First-principles data

* MgGeP2 (space group P-4m2), -1.5% uniaxial strain along [100]: SCAN theoretical minimum vertical band gap 0.497 eV; vs experimental value: unstrained MgGeP2 (sphalerite, F-43m): band gap = 2.0 eV
* indium aluminum antimonide (InAlSb$_{2}$) (space group R3m, rhombohedral): DD-RSH-CAM theoretical minimum vertical band gap 0.802 eV
* lithium calcium lead bromide (Li$_{2}$CaPbBr$_{6}$) (space group R3, rhombohedral): LC-ωPBE+SOC theoretical minimum vertical band gap 8.741 eV, VRH shear modulus G 10.04 GPa, isotropic Young's modulus in the Voigt–Reuss–Hill (VRH) scheme 26.12 GPa, elastic constant C$_{11}$ 37.33 GPa, elastic constant C$_{12}$ 18.96 GPa, elastic constant C$_{13}$ 14.06 GPa
* wurtzite zinc sulfide: HSE theoretical minimum vertical band gap 3.350 eV; vs experimental value: band gap = 3.91 eV (2H, 2 K, gap at Gamma)
* Cs$_{2}$KZrOH$_{5}$ (space group I4mm, tetragonal): TASK theoretical minimum vertical band gap 3.798 eV
* Si$_{2}$CGe (space group I$\bar{4}$2d, tetragonal), -2.25% (001) biaxial strain: WC theoretical minimum vertical band gap 0.604 eV
* scandium yttrium aluminum nitride (ScYAl$_{2}$N$_{4}$) (space group P2/m, monoclinic): HSE theoretical minimum vertical band gap 1.785 eV
* BeCd$_{2}$SSe$_{2}$ (space group P3m1, trigonal): HSE theoretical minimum vertical band gap 1.451 eV